Computed values

r2SCAN with a full core hole run on am-InGaZnO4, O atom (of a hydroxyl; neighbours In at 2.18 Å (which has 5 O), In at 2.23 Å (6 O), In at 2.52 Å (6 O); H at 0.970 Å; 0.97 Å from the defect) at interstitial H (charge +1; as a hydroxyl; nearest metals In at 2.6 Å, In at 2.6 Å, In at 2.8 Å, Ga at 3.3 Å and In at 3.3 Å), broadening of 1 eV, energy axis shifted so the ZnO peak matches experiment (remark: not checked against measurements; a learned potential made the glass) finished: peak cross-section of the O K-edge absorption (1st of 3 peaks) = 1.89 Mb, peak cross-section of the O K-edge absorption (2nd of 3 peaks) = 0.79 Mb, peak cross-section of the O K-edge absorption (3rd of 3 peaks) = 0.47 Mb
r2SCAN with a full core hole run on amorphous In-Ga oxide (In:Ga = 3:1), O atom (neighbours Ga at 1.84 Å (which has 4 O), In at 2.10 Å (6 O), In at 2.17 Å (6 O); 2.51 Å from the defect) at an O vacancy (charge 0; the missing O was bonded to 1 In and 2 Ga; nearest metals Ga at 1.5 Å, In at 1.9 Å, Ga at 2.4 Å, Ga at 2.7 Å and Ga at 3.5 Å), 1 eV broadening, energy scale calibrated to ZnO's measured peak (remark: not checked against measurements; a learned potential made the glass) finished: peak cross-section of the O K-edge absorption (1st of 4 peaks) = 0.79 Mb, peak cross-section of the O K-edge absorption (2nd of 4 peaks) = 0.77 Mb, peak cross-section of the O K-edge absorption (3rd of 4 peaks) = 0.86 Mb, peak cross-section of the O K-edge absorption (4th of 4 peaks) = 0.44 Mb
r2SCAN with a full core hole run on amorphous In-Ga-Zn oxide (In:Ga:Zn = 2:1:1), O atom (of a hydroxyl; neighbours Zn at 1.98 Å (which has 5 O), In at 2.06 Å (5 O); H at 0.985 Å; 0.98 Å from the defect) at interstitial H (charge +1; as a hydroxyl; nearest metals Zn at 2.5 Å, In at 2.5 Å, In at 2.6 Å, Ga at 2.7 Å and In at 3.1 Å), 1 eV broadening, energy scale calibrated to ZnO's measured peak (remark: not checked against measurements; a learned potential made the glass) finished: peak cross-section of the O K-edge absorption (1st of 2 peaks) = 1.23 Mb, peak cross-section of the O K-edge absorption (2nd of 2 peaks) = 0.77 Mb
r2SCAN with a full core hole run on amorphous oxide with a metal composition of In:Ga:Zn = 5:1:3, O atom (neighbours Zn at 1.91 Å (which has 4 O), Zn at 2.00 Å (4 O), Zn at 2.03 Å (5 O), In at 2.12 Å (5 O)), quenched structure 1, no defects, broadening of 1 eV, energy axis shifted so the ZnO peak matches experiment (remark: not checked against measurements; a learned potential made the glass) finished: peak cross-section of the O K-edge absorption (1st of 2 peaks) = 1.03 Mb, peak cross-section of the O K-edge absorption (2nd of 2 peaks) = 0.50 Mb
r2SCAN with a full core hole run on amorphous oxide with a metal composition of In:Ga:Zn = 10:1:1, O atom (of a hydroxyl; neighbours In at 2.16 Å (which has 6 O), In at 2.16 Å (6 O), Zn at 2.39 Å (5 O); H at 0.985 Å; 0.98 Å from the defect) at interstitial H (charge +1; as a hydroxyl; nearest metals Zn at 2.2 Å, In at 2.5 Å, In at 2.6 Å, In at 2.7 Å and In at 2.9 Å), broadening of 1 eV, energy axis shifted so the ZnO peak matches experiment (remark: not checked against measurements; a learned potential made the glass) finished: peak cross-section of the O K-edge absorption (1st of 2 peaks) = 1.26 Mb, peak cross-section of the O K-edge absorption (2nd of 2 peaks) = 0.79 Mb
r2SCAN with a full core hole run on amorphous In-Zn oxide (In:Zn = 1:1), O atom (neighbours In at 2.05 Å (which has 5 O), In at 2.09 Å (5 O), In at 2.18 Å (6 O); 2.54 Å from the defect) at an O vacancy (charge 0; the missing O was bonded to 4 In; nearest metals In at 1.9 Å, In at 2.1 Å, In at 2.2 Å, In at 2.4 Å and Zn at 3.5 Å), 1 eV broadening, energy scale calibrated to ZnO's measured peak (remark: not checked against measurements; a learned potential made the glass; it may ionize in a larger cell) finished: peak cross-section of the O K-edge absorption (1st of 2 peaks) = 0.93 Mb, peak cross-section of the O K-edge absorption (2nd of 2 peaks) = 0.83 Mb
r2SCAN with a full core hole run on amorphous oxide with a metal composition of In:Ga:Zn = 5:1:6, O atom (neighbours In at 2.14 Å (which has 6 O), In at 2.20 Å (5 O), In at 2.21 Å (6 O)), quenched structure 2, no defects, broadening of 1 eV, energy axis shifted so the ZnO peak matches experiment (remark: not checked against measurements; a learned potential made the glass) finished: peak cross-section of the O K-edge absorption (1st of 2 peaks) = 1.03 Mb, peak cross-section of the O K-edge absorption (2nd of 2 peaks) = 1.01 Mb
r2SCAN with half a core hole run on am-In2O3, O atom (neighbours In at 2.07 Å (which has 5 O), In at 2.14 Å (5 O), In at 2.18 Å (5 O), In at 2.33 Å (6 O)), quenched structure 4, no defects, broadening of 1 eV, energy axis shifted so the ZnO peak matches experiment (remark: not checked against measurements; a learned potential made the glass) finished: peak cross-section of the O K-edge absorption (1st of 2 peaks) = 1.01 Mb, peak cross-section of the O K-edge absorption (2nd of 2 peaks) = 1.08 Mb
r2SCAN with a full core hole run on amorphous oxide with a metal composition of In:Ga:Zn = 4:2:3, O atom (neighbours Ga at 1.93 Å (which has 4 O), Zn at 1.94 Å (3 O), Zn at 2.00 Å (4 O), Zn at 2.16 Å (4 O); 2.61 Å from the defect) at an O vacancy (charge +2; the missing O was bonded to 2 In and 2 Zn; nearest metals Zn at 2.3 Å, In at 2.5 Å, Zn at 2.6 Å, In at 3.1 Å and In at 3.3 Å), broadening of 1 eV, energy axis shifted so the ZnO peak matches experiment (remark: not checked against measurements; a learned potential made the glass) finished: peak cross-section of the O K-edge absorption (1st of 3 peaks) = 1.32 Mb, peak cross-section of the O K-edge absorption (2nd of 3 peaks) = 0.78 Mb, peak cross-section of the O K-edge absorption (3rd of 3 peaks) = 0.57 Mb
r2SCAN with half a core hole run on amorphous oxide with a metal composition of In:Ga:Zn = 3:1:2, O atom (neighbours Zn at 1.94 Å (which has 3 O), Zn at 1.97 Å (4 O), Zn at 1.99 Å (4 O), Zn at 2.00 Å (4 O); 3.18 Å from the defect) at an O vacancy (charge 0; the missing O was bonded to 1 In, 1 Ga and 2 Zn; nearest metals Ga at 1.8 Å, Zn at 1.9 Å, Zn at 2.4 Å, In at 2.5 Å and In at 3.4 Å), broadening of 1 eV, energy axis shifted so the ZnO peak matches experiment (remark: not checked against measurements; a learned potential made the glass) finished: peak cross-section of the O K-edge absorption (1st of 2 peaks) = 1.45 Mb, peak cross-section of the O K-edge absorption (2nd of 2 peaks) = 0.82 Mb
LAK with a full core hole on r2SCAN geometries run on amorphous oxide with a metal composition of In:Ga:Zn = 1:1:4, O atom (neighbours Ga at 1.88 Å (which has 5 O), Zn at 1.93 Å (4 O), In at 2.06 Å (5 O)), quenched structure 1, no defects, broadening of 1 eV, energy axis shifted so the ZnO peak matches experiment (remark: not checked against measurements; a learned potential made the glass) finished: peak cross-section of the O K-edge absorption (1st of 3 peaks) = 0.87 Mb, peak cross-section of the O K-edge absorption (2nd of 3 peaks) = 0.68 Mb, peak cross-section of the O K-edge absorption (3rd of 3 peaks) = 0.70 Mb
r2SCAN with a full core hole run on amorphous In-Ga oxide (In:Ga = 1:1), mean spectrum of 8 random O atoms, defect-free, quenched sample 1, 1 eV broadening, energy scale calibrated to ZnO's measured peak (remark: not checked against measurements; a learned potential made the glass) finished: peak cross-section of the O K-edge absorption (1st of 2 peaks) = 0.89 Mb, peak cross-section of the O K-edge absorption (2nd of 2 peaks) = 0.71 Mb
r2SCAN with half a core hole run on amorphous oxide with a metal composition of In:Ga:Zn = 3:1:1, O atom (neighbours In at 2.09 Å (which has 5 O), In at 2.11 Å (6 O), In at 2.14 Å (6 O)), quenched structure 4, no defects, broadening of 1 eV, energy axis shifted so the ZnO peak matches experiment (remark: not checked against measurements; a learned potential made the glass) finished: peak cross-section of the O K-edge absorption (1st of 2 peaks) = 1.01 Mb, peak cross-section of the O K-edge absorption (2nd of 2 peaks) = 1.10 Mb
LAK with a full core hole on r2SCAN geometries run on amorphous InZnO_x (In/Zn = 1/3), O atom (neighbours Zn at 1.98 Å (which has 4 O), In at 2.10 Å (5 O), In at 2.13 Å (5 O), In at 2.40 Å (6 O)), quenched structure 1, no defects, broadening of 1 eV, energy axis shifted so the ZnO peak matches experiment (remark: not checked against measurements; a learned potential made the glass) finished: peak cross-section of the O K-edge absorption (the only peak) = 1.27 Mb
LAK with a full core hole on r2SCAN geometries run on amorphous oxide with a metal composition of In:Ga:Zn = 1:1:2, O atom (of a hydroxyl; neighbours Ga at 1.88 Å (which has 4 O), Zn at 2.04 Å (4 O); H at 0.981 Å; 0.98 Å from the defect) at interstitial H (charge +1; as a hydroxyl; nearest metals Ga at 2.3 Å, Zn at 2.4 Å, Ga at 2.7 Å, Zn at 2.9 Å and Ga at 3.6 Å), broadening of 1 eV, energy axis shifted so the ZnO peak matches experiment (remark: not checked against measurements; a learned potential made the glass) finished: peak cross-section of the O K-edge absorption (1st of 2 peaks) = 1.50 Mb, peak cross-section of the O K-edge absorption (2nd of 2 peaks) = 1.09 Mb
r2SCAN with half a core hole run on am-Ga2O3, O atom (neighbours Ga at 1.88 Å (which has 4 O), Ga at 1.89 Å (4 O), Ga at 1.95 Å (5 O); 1.97 Å from the defect) at an O vacancy (charge +2; the missing O was bonded to 2 Ga; nearest metals Ga at 2.4 Å, Ga at 2.7 Å, Ga at 3.0 Å, Ga at 3.3 Å and Ga at 3.5 Å), broadening of 1 eV, energy axis shifted so the ZnO peak matches experiment (remark: not checked against measurements; a learned potential made the glass) finished: peak cross-section of the O K-edge absorption (1st of 3 peaks) = 1.46 Mb, peak cross-section of the O K-edge absorption (2nd of 3 peaks) = 0.83 Mb, peak cross-section of the O K-edge absorption (3rd of 3 peaks) = 0.81 Mb